Simulation summary

When BuNH2 adsorbed on hydroxylated monoclinic ZrO2(-111), with 4.5 bridging OH per nm² (coverage 0.75 per nm², intact) is calculated with r2SCAN+rVV10 (remark: a bond of the surface opens), the shortest bond from adsorbate N to surface Zr is 2.40 Å, the N-H(ads)···O hydrogen bond length (shortest, H···O) is 1.89 Å, the largest change in C-N bond length on adsorption is 0.017 Å and the largest change in N-H bond length on adsorption is 0.017 Å.